harmonic transition-state theory on rev-vdW-DF2 predicts that the reaction Ti(N(CH3)2)(NH)* → Ti(HN(CH3)2)N* on N/Ti-terminated TiN(100) (remark: this method missed its lab check on barriers) has a log10 of the forward rate constant in s⁻¹ (200 °C) of -7.6, a log10 of the forward rate constant in s⁻¹ (300 °C) of -3.9, a log10 of the forward rate constant in s⁻¹ (400 °C) of -1.3 and a log10 of the backward rate constant in s⁻¹ (300 °C) of 6.8. harmonic transition-state theory on rev-vdW-DF2 gives the reaction SiF4* → SiF3* + F* on Si-terminated CoSi2(111) (remark: this method missed its lab check on barriers) a log10 of the forward rate constant in s⁻¹ (200 °C) of 1.2, a log10 of the forward rate constant in s⁻¹ (300 °C) of 3.1, a log10 of the forward rate constant in s⁻¹ (400 °C) of 4.4, a log10 of the backward rate constant in s⁻¹ (300 °C, per site at unit coverages) of -0.4 and a log10 of the reaction probability per collision from the gas (300 °C) of -10.3. harmonic transition-state theory on rev-vdW-DF2 predicts that CCN* → CN* + C* on Al/Rh-terminated RhAl(110) (remark: this method missed its lab check on barriers; the surface itself rearranges; a lower path, on which other bonds change too, may exist) has a log10 of the forward rate constant in s⁻¹ (200 °C) of -4.2, a log10 of the forward rate constant in s⁻¹ (300 °C) of -1.2, a log10 of the forward rate constant in s⁻¹ (400 °C) of 0.9 and a log10 of the backward rate constant in s⁻¹ (300 °C, per site at unit coverages) of 1.4. harmonic transition-state theory on RPBE//rev-vdW-DF2 predicts that the reaction ZnCl* + H* → Zn* + HCl* on Ir(111) (remark: no saddle was found on the path) has a log10 of the forward rate constant in s⁻¹ (200 °C, per site at unit coverages) of -4.1, a log10 of the forward rate constant in s⁻¹ (300 °C, per site at unit coverages) of -0.9, a log10 of the forward rate constant in s⁻¹ (400 °C, per site at unit coverages) of 1.4 and a log10 of the backward rate constant in s⁻¹ (300 °C, per site at unit coverages) of 13.1. harmonic transition-state theory on rev-vdW-DF2 predicts that surface decomposition of SiFI3* to SiI3* + F* on the Si termination of TiSi2(111) in the C54 phase (remark: this method missed its lab check on barriers; the path may rise further; only an estimate, as no saddle converged; further bonds break past the saddle) has a log10 of the forward rate constant in s⁻¹ (200 °C) of 9.3, a log10 of the forward rate constant in s⁻¹ (300 °C) of 9.8, a log10 of the forward rate constant in s⁻¹ (400 °C) of 10.2, a log10 of the backward rate constant in s⁻¹ (300 °C, per site at unit coverages) of 2.9 and a log10 of the reaction probability per collision from the gas (300 °C) of -2.0. harmonic transition-state theory on RPBE//rev-vdW-DF2 predicts that breakdown of CH3C(C)CHC(C)CH3 already adsorbed on ruthenium (0001) into CH3C(C)CHCCH3* and adsorbed C has a log10 of the forward rate constant in s⁻¹ (200 °C) of -4.0, a log10 of the forward rate constant in s⁻¹ (300 °C) of -1.0, a log10 of the forward rate constant in s⁻¹ (400 °C) of 1.1 and a log10 of the backward rate constant in s⁻¹ (300 °C, per site at unit coverages) of 3.8. harmonic transition-state theory on optB88-vdW//rev-vdW-DF2 predicts that the elementary step CH3CH* → CH2CH* + H* at the Ni/Si-terminated (111) surface of NiSi (remark: the same calculation in rev-vdW-DF2 missed its lab check on barriers) has a log10 of the forward rate constant in s⁻¹ (200 °C) of -1.3, a log10 of the forward rate constant in s⁻¹ (300 °C) of 1.1, a log10 of the forward rate constant in s⁻¹ (400 °C) of 2.8 and a log10 of the backward rate constant in s⁻¹ (300 °C, per site at unit coverages) of -4.6. harmonic transition-state theory on RPBE//rev-vdW-DF2 gives the reaction Ru(Me-amd)2* → Ru(CH3NC(CH3)NCH2)(Me-amd)* + H* on Al-terminated RuAl(100) (Me-amd: N,N'-dimethylacetamidinate) (remark: the barrier may be too low, as DFT didn't follow the whole path) a log10 of the forward rate constant in s⁻¹ (200 °C) of -3.5, a log10 of the forward rate constant in s⁻¹ (300 °C) of -0.8, a log10 of the forward rate constant in s⁻¹ (400 °C) of 1.1 and a log10 of the backward rate constant in s⁻¹ (300 °C, per site at unit coverages) of -2.5.